| formula | space group | functional | direct absorption onset at α = 10 μm⁻¹ [eV] | direct absorption coefficient at 589 nm [per μm] | ideal solar cell efficiency for a 0.5 μm thick absorber with direct absorption only [%] |
|---|---|---|---|---|---|
| InEuF6 | Fm-3m, cubic | r2SCAN shifted to the HSE06 gap | 7.76 | 0.00 | 0.0 |